compound, symmetry, functional, remark, result
Zr₂₄RuW₇N₄₈ (110), Cm, r2SCAN, perhaps lowered by a distortion, surface energy 1.98 J/m²
HfZnSi (102), Pnma, r2SCAN, -, surface energy 1.65 J/m²
Hf₄Zr₂TiN₈, I4/mmm, r2SCAN, -, computed band gap 0.00 eV
copper nitrate (010), Cmc2₁, r2SCAN+U+rVV10, -, ionization energy 7.87 eV
ZrRhSb, Pnma, r2SCAN, -, volume 19.1 Å³ per atom
Ti₂Ta₂AlC₃ (10-11), P6₃mc, r2SCAN, -, surface energy 2.38 J/m²
Ba₂Ta₇O₈NS, P4/nmm, r2SCAN, -, mean surface energy of the equilibrium shape 0.59 J/m²; share of the equilibrium shape on its main form of face 72 %; flatness of the equilibrium shape 5.26; elongation of the equilibrium shape 1; formation energy of a 5 nm particle -2.238 eV per atom
Ti₃IrO₈, P-42₁m, r2SCAN+U, -, formation energy -2.68 eV per atom